Computed values

* tetragonal Bi$_3$Pd$_4$ in I4/mmm, neutral point defect C$_\text{i}$, 35-atom cell: HSE06 electronic DOS in a window of about ±0.4 eV centered on the Fermi energy 0.335 states/eV per atom
* Co2Fe in I4/mcm, (101) surface, 3.4 Å film: MACE-MPA-0 (machine-learned potential) surface energy σ 1.83 J/m2